Calculated properties

Cs2PuBr5Cl (space group Cm) by HSE06+SOC (remark: doubtful: it includes the strain energy of another functional's geometry) → mixing enthalpy with respect to P-3m1 Cs<sub>2</sub>PuCl<sub>6</sub> and P-3m1 Cs<sub>2</sub>PuBr<sub>6</sub> 1.602 meV atom⁻¹